First-principles data

SiO2(101) (α-cristobalite, 4.9 single silanols/nm²), gain peak (mostly the O-H stretch of weakly hydrogen-bonded OH bonded to Si; the lower in wavenumber of 2 such) in the infrared difference spectrum (after less before, reacting groups only, field normal to the surface, 20 cm-1 line width) of the step O-MoOCl3* + H2O → O-MoOCl2(OH)* + HCl (earlier: MoOCl4 binds at O-H and loses Cl as HCl), 1.6 nm² cell / r2SCAN+rVV10 (remark: not checked against measurements; the product may have lower forms) / IR band strength gained per cell, quoted for a single line with the same peak height: 66 km/mol